Calculated properties

* individual Cs atom on a free-standing graphene membrane with one C vacancy, its 3 undercoordinated neighbours replaced by N, at the top of the penetration barrier: r²SCAN+rVV10 deformation energy of the sheet 9.28 eV